WTiSiGe3 [C2] / DFT-PBEsol / resistivity ρ at 300 K: 45.9 μΩ·cm
tetragonal SrHfO3 [I4/mcm], +1.5% biaxial strain in the (110) plane, other dimensions held / DFT-PBEsol / softest optical mode frequency at q = 0 (negative if unstable): -73.44 cm⁻¹ / relative permittivity ε_r (electronic contribution, averaged over directions): 4.481 / static refractive index n(0) averaged over directions: 2.117
NbRhNi [P63/mmc] / PET-OMat-S (machine-learned potential) / formation enthalpy: -0.32 eV/atom
BaSr2SnN [P4/mmm] / DFT-r2SCAN / formation enthalpy: -0.73 eV/atom
Ba2WO5 [Pnma], +2% uniaxial strain along [001] / DFT-PBEsol / atomic volume: 15.1 Å3/atom
SrMgBr2 [R-3m] / DFT (LDA) (remark: without LO-TO splitting) / highest-frequency Γ mode without LO–TO splitting: 194 cm⁻¹
CrNi5 [Cmmm], on the lattice of WNi5 / DFT-r2SCAN (remark: without LO-TO splitting) / highest-frequency Γ mode without LO–TO splitting: 273 cm⁻¹
MgBeSn2P2As2 [P1], +3% biaxial strain in the (001) plane, other dimensions held / PET-OMat-S (machine-learned potential) / softest optical mode frequency at q = 0 (negative if unstable): 80.89 cm⁻¹
Na4SiCN4 [C2/m] / DFT-PBEsol / elastic-constant Debye temperature T_D: 400.6 K
CoPd3Si8 [Pm-3m] / DFT-r2SCAN / volumetric mass density: 5.596 g/cm³ / average nearest-neighbor distance: 2.368 Å / a-axis lattice constant: 5.635 Å / ⟨d⟩ from the Co site to its 8 NNs: 2.331 Å
TaCu2Al [Cmmm] / HSEsol+SOC / calculated VBM–CBM gap: 0.00 eV
CdSb2 [Pna21] / rSCAN / atomic volume: 36.1 Å3/atom
Ruddlesden-Popper Sr2TiO4 [I4/mmm], +1.5% shear strain between [001] and [110] / vdW-DF-C09 / strain energy: 0.683 meV atom⁻¹ / shear stress component: 1.091 GPa
Ruddlesden-Popper Ba2SnO4 [I4/mmm] / DFT-PBEsol (remark: without LO-TO splitting) / highest-frequency Γ mode without LO–TO splitting: 601 cm⁻¹
CaLaAgTe3 [P21/m] / DFT-PBEsol / bulk modulus K: 40 GPa
LaY5Cl6 [Cm] / r²SCAN+D3(BJ) / atomic volume: 28.7 Å3/atom
RhPSe [P213] / DFT-r2SCAN (remark: without LO-TO splitting) / highest-frequency Γ mode without LO–TO splitting: 395 cm⁻¹
ordered Sn0.5Ge0.5O2 [P21212] / DFT-PBEsol / formation enthalpy: -1.68 eV/atom
NaIn3P2S2 [P-4m2] / DFT-PBEsol / elastic-constant Debye temperature T_D: 227.4 K
C15 ZrCo2 [Fd-3m], +0.8% uniaxial strain along [001] / WC / density of states N(E) averaged over approximately E_F ± 0.2 eV: 1.271 states/eV per atom
Hf2ZrRh [P4/mmm] / r²SCAN-L (remark: doubtful) / Fermi-surface average of v_F: 2.995 10⁵ m/s
VWGe2Si2 [P4mm] / PET-OMAD-S (machine-learned potential) / Hill-averaged shear modulus G_H: 135.2 GPa / Young's modulus (Voigt–Reuss–Hill average): 322.9 GPa / elastic stiffness coefficient c11: 302.9 GPa / elastic stiffness coefficient c12: 126.5 GPa / elastic stiffness coefficient c13: 87.22 GPa / elastic stiffness coefficient c33: 378.4 GPa
BaSiSe3 [C2/m] / r²SCANh / calculated direct band gap: 3.364 eV
Re3S5Se [P3m1] / HSE06+D3(BJ) / density of states N(E) averaged over approximately E_F ± 0.2 eV: 0.639 states/eV per atom
GeCl4 [C2/c], at 3 GPa / r²SCAN+D3(BJ) / softest optical mode frequency at q = 0 (negative if unstable): 58.52 cm⁻¹
ordered MoS0.5SeTe0.5 [Pm] / DFT (LDA) (remark: without LO-TO splitting) / highest-frequency Γ mode without LO–TO splitting: 404 cm⁻¹
HfTiSnS6 [R3] / r²SCAN+D3(BJ) (remark: without LO-TO splitting) / highest-frequency Γ mode without LO–TO splitting: 343 cm⁻¹
CaAg4P2 [Cmmm], +0.8% biaxial strain in the (001) plane / vdW-DF-C09 / atomic volume: 18.2 Å3/atom
Pd2PtAg [P4/mmm] / DFT-HSE06 / calculated VBM–CBM gap: 0.00 eV
Au5Al3 [Cmmm] / PET-OMat-S (machine-learned potential) (remark: doubtful: it relaxed to a cell whose proportions differ from the given one's by over 8%) / formation enthalpy: -0.28 eV/atom
Pt3Au6ZnHg2 [Cmm2], -2% biaxial strain in the (100) plane / PET-OMat-S (machine-learned potential) / atomic volume: 17.5 Å3/atom
La2ZnPtO6 [R-3] / RS-DDH / calculated direct band gap: 3.548 eV